Calculations on lithium calcium silicate [No. 8] with r2SCAN yield a ρ of 2.88 g/cm^3, a signed distance to the hull of all other phases (positive above) of 9 meV per atom and a cohesion energy of 5.56 eV per atom. With r2SCAN, we obtain for Ag6K2S7 [No. 143] a ρ of 3.89 g/cm^3, a signed distance to the hull of all other phases (positive above) of 101 meV per atom and a cohesion energy of 2.96 eV per atom. Calculations on cubic double perovskite BiLuBa2O6 with r²SCAN+rVV10 yield a ρ of 8.16 g/cm^3 and a cohesion energy of 5.62 eV per atom. With r²SCAN+rVV10, we obtain for BiPdLi [No. 107] a ρ of 9.73 g/cm^3, a signed distance to the hull of all other phases (positive above) of 54 meV per atom, a cohesion energy of 3.28 eV per atom and a DOS at E_F of 0.35 per eV per atom. Calculations on Sc3B4S [No. 187] with r2SCAN yield a ρ of 3.70 g/cm^3, a signed distance to the hull of all other phases (positive above) of 64 meV per atom, a cohesion energy of 6.12 eV per atom and a DOS at E_F of 0.35 per eV per atom. With r2SCAN, we obtain for Os2KSi2 [No. 139] a ρ of 8.49 g/cm^3, a signed distance to the hull of all other phases (positive above) of 222 meV per atom, a cohesion energy of 5.36 eV per atom and a DOS at E_F of 0.49 per eV per atom. With r2SCAN, we obtain for Sb2O2BrCl [No. 6] a ρ of 4.29 g/cm^3, a signed distance to the hull of all other phases (positive above) of 20 meV per atom and a cohesion energy of 3.42 eV per atom. Calculations on baddeleyite-type niobium oxynitride with r²SCAN+rVV10 yield a ρ of 6.39 g/cm^3, a signed distance to the hull of all other phases (positive above) of -77 meV per atom and a cohesion energy of 6.86 eV per atom. Calculations on HgBa2O3 [No. 71] with r²SCAN+rVV10 yield a ρ of 7.66 g/cm^3, a signed distance to the hull of all other phases (positive above) of 77 meV per atom and a cohesion energy of 4.35 eV per atom. With PBEsol, we obtain for Ac2La4O6Te3 [No. 139] a ρ of 7.38 g/cm^3. Calculations on PdCoP [No. 129] with r2SCAN yield a ρ of 8.75 g/cm^3, a signed distance to the hull of all other phases (positive above) of -60 meV per atom, a cohesion energy of 4.62 eV per atom and a DOS at E_F of 0.23 per eV per atom. With r²SCAN+rVV10, we obtain for tin monoxide [No. 64] a ρ of 6.33 g/cm^3, a signed distance to the hull of all other phases (positive above) of 191 meV per atom and a cohesion energy of 4.43 eV per atom. As measured, SnO (P4/nmm) has a cohesive energy of 837.1 kJ/mol (atomisation enthalpy at 298 K). As measured, SnO (tetragonal, P4/nmm) has a density of 6.446 g/cm³. Calculations on Ca3BC2 [No. 123] with r2SCAN yield a ρ of 2.34 g/cm^3, a cohesion energy of 4.73 eV per atom and a DOS at E_F of 0.239 per eV per atom. Calculations on CuFeLuGe2 [No. 119] with r2SCAN yield a ρ of 8.99 g/cm^3, a cohesion energy of 4.53 eV per atom and a DOS at E_F of 0.445 per eV per atom. With r2SCAN, we obtain for Pd7YAs2 [No. 139] a ρ of 9.64 g/cm^3, a signed distance to the hull of all other phases (positive above) of 23 meV per atom, a cohesion energy of 4.46 eV per atom and a DOS at E_F of 0.46 per eV per atom. With r²SCAN+rVV10, we obtain for BiTlCs2F6 [No. 87] a ρ of 5.88 g/cm^3.